Simulation summary

LDA gives the HgGa4Sb4Te (11-20) surface [No. 160] (4.4 Å film) a calculated lowest direct bandgap of 1.352 eV.